DFT results

With r2SCAN+rVV10, we obtain for the lanthanum sulfide La8S11 (space group Cmcm) a formation enthalpy of -2.49 eV atom⁻¹.
Measurements on Ca3B2N4 (phase not stated) find a formation enthalpy of -1062.1 kJ/mol (298 K, oxide melt solution calorimetry). With r²SCAN, we obtain for Ca3B2N4 (space group C2/m) a formation enthalpy of -1.27 eV atom⁻¹.
With r²SCAN, we obtain for intermetallic Y3RuRh2 (space group P4/mmm) a formation enthalpy of -0.70 eV atom⁻¹.
Calculations on Na4(SeO4)2·3H2O (space group Fdd2) with r²SCAN yield a formation enthalpy of -1.32 eV atom⁻¹.
With r2SCAN+rVV10, we obtain for the silver plutonium bromide Ag2PuBr8 (space group C2/m) a formation enthalpy of -0.83 eV atom⁻¹.
Calculations on Na6ZnBr6Cl2 (space group Fm-3m) with r2SCAN+rVV10 yield a formation enthalpy of -1.71 eV atom⁻¹.
With r²SCAN, we obtain for CaRuIr2Ga4 (space group R-3m) a formation enthalpy of -0.53 eV atom⁻¹.
With r²SCAN, we obtain for the potassium actinium tungsten oxide KAcW2O8 (space group C2/m) a formation enthalpy of -2.78 eV atom⁻¹.